At the SOGGA level, the (010) surface of Sc5Sb4Se (Immm) (8.6 Å film) (remark: doubtful: it includes the strain energy of another functional's geometry) shows a surface energy of 0.68 J/m².

At the HLE16 level, Pb_Al in AgAlS4Si (I-4) (1-in-5 replacement) shows a calculated width of the largest electronic gap close to E_F of 2.918 eV and a calculated E_LUMO − E_HOMO of 0.316 eV.

According to r2SCAN+SOC, Ag_In in InPd7 (Fm-3m) (1-in-4 replacement) has a DOS within ~0.4 eV of E_F of 1.176 states/eV per atom.

According to PBEsol, KRhTe2 (R3m) has a minimum optical phonon frequency ω_min at the Γ point (imaginary modes negative) of 86.52 cm⁻¹.

At the LDA level, V_O (q = 0) (site 1 of 4) in Cl2MgO8 (P2_1/c) (44-atom cell, μ_i = μ_i(pure element)) (remark: doubtful: it includes the strain energy of another functional's geometry) shows a defect formation energy of 1.02 eV.

At the MACE-MPA-0 (machine-learned potential) level, a (100) slab of NiV8 (I4/mmm) (slab thickness = 17.4 Å) shows a surface energy of 2.90 J/m².

According to revTPSS, GeMgO6SiZn (Cc) (remark: doubtful: it includes the strain energy of another functional's geometry) has a formation energy of -2.21 eV per atom.

According to r²SCAN, Ba6NPd (C2/m) has a formation energy of -0.34 eV per atom.